When KNa₂ (space group P6₃/mmc) is calculated with DFT-r2SCAN, the CIELAB lightness L* is 96, the CIE a* is 0.00, the CIE b* is 1 and the chroma (C*ab) is 1.

When TaNb₆Pd (space group I4/mmm) is calculated with DFT-r2SCAN, the CIELAB lightness L* is 86, the CIE a* is -2, the CIE b* is 5 and the chroma (C*ab) is 6.

When Ca₃La₅Se₈ (space group R3̄m) is calculated with r2SCAN+rVV10, the CIELAB lightness L* is 46, the CIE a* is -2, the CIE b* is 15 and the chroma (C*ab) is 15.

We ran DFT-r2SCAN on La₂Ag₄InGa₃ (space group P4̄m2) and found that its CIELAB lightness L* is 78, its CIE a* is 0.00, its CIE b* is 8 and its chroma (C*ab) is 8.

When Sc₆NiRu (space group I4/mmm) is calculated with DFT-r2SCAN, the CIELAB lightness L* is 71, the CIE a* is 4, the CIE b* is -1 and the chroma (C*ab) is 4.

We ran DFT-r2SCAN on CaY₂Al₉ (space group R3̄m) and found that its CIELAB lightness L* is 84, its CIE a* is 3, its CIE b* is 0.00 and its chroma (C*ab) is 3.

We ran DFT-r2SCAN on Pd5SbSe (space group P4/mmm) and found that its CIELAB lightness L* is 77, its CIE a* is 2, its CIE b* is 3 and its chroma (C*ab) is 3.

We ran DFT-r2SCAN on TiPd6Ag (space group P4/mmm) and found that its CIELAB lightness L* is 86, its CIE a* is -1, its CIE b* is 3 and its chroma (C*ab) is 3.

When BaCo₂N₂ (space group I4/mcm) is calculated with DFT-r2SCAN, the CIELAB lightness L* is 72, the CIE a* is 0.00, the CIE b* is 1 and the chroma (C*ab) is 1.

When Zn₁₂Bi (space group I4/mmm) is calculated with DFT-r2SCAN, the CIELAB lightness L* is 94, the CIE a* is 0.00, the CIE b* is 0.00 and the chroma (C*ab) is 0.00.

When Cu₃Ga (space group Pm3̄m) is calculated with DFT-r2SCAN, the CIELAB lightness L* is 85, the CIE a* is -4, the CIE b* is 2 and the chroma (C*ab) is 4.

When CaMg₃Zn₈ (space group P3m1) is calculated with DFT-r2SCAN, the CIELAB lightness L* is 89, the CIE a* is 0.00, the CIE b* is 0.00 and the chroma (C*ab) is 0.00.

When TiRuRhPt (space group Pmmm) is calculated with DFT-r2SCAN, the CIELAB lightness L* is 85, the CIE a* is -1, the CIE b* is -1 and the chroma (C*ab) is 2.

When TiNiAs₂ (space group Pnma) is calculated with DFT-r2SCAN, the CIELAB lightness L* is 75, the CIE a* is 2, the CIE b* is 1 and the chroma (C*ab) is 2.

When La₂GeTe (space group R3̄m) is calculated with r2SCAN+rVV10, the CIELAB lightness L* is 64, the CIE a* is -2, the CIE b* is -5 and the chroma (C*ab) is 5.

We ran DFT-r2SCAN on MoRh₆In (space group P4/mmm) and found that its CIELAB lightness L* is 88, its CIE a* is -3, its CIE b* is 2 and its chroma (C*ab) is 3.

When Y₄IrSe₂S (space group Imma) is calculated with DFT-r2SCAN, the CIELAB lightness L* is 58, the CIE a* is -7, the CIE b* is -12 and the chroma (C*ab) is 14.

When La4RhPd3 (space group Pmm2) is calculated with DFT-r2SCAN, the CIELAB lightness L* is 76, the CIE a* is 0.00, the CIE b* is 5 and the chroma (C*ab) is 5.

We ran DFT-r2SCAN on PtCu₆Zn (space group P4/mmm) and found that its CIELAB lightness L* is 85, its CIE a* is 1, its CIE b* is 8 and its chroma (C*ab) is 8.

When TaNb₈ (space group I4/mmm) is calculated with DFT-r2SCAN, the CIELAB lightness L* is 77, the CIE a* is 2, the CIE b* is -4 and the chroma (C*ab) is 4.

We ran r2SCAN+rVV10 on Ba2Ca2Sb2F (space group I4/mmm) and found that its CIELAB lightness L* is 62, its CIE a* is -3, its CIE b* is -2 and its chroma (C*ab) is 3.

We ran DFT-r2SCAN on Mg₂ZnIn₂ (space group Amm2) and found that its CIELAB lightness L* is 94, its CIE a* is -1, its CIE b* is 0.00 and its chroma (C*ab) is 1.

We ran DFT-r2SCAN on AgZnGa3 (space group Cmcm) and found that its CIELAB lightness L* is 91, its CIE a* is 0.00, its CIE b* is -1 and its chroma (C*ab) is 1.

When La₂RhIr (space group P2₁/m) is calculated with DFT-r2SCAN, the CIELAB lightness L* is 81, the CIE a* is -2, the CIE b* is 2 and the chroma (C*ab) is 3.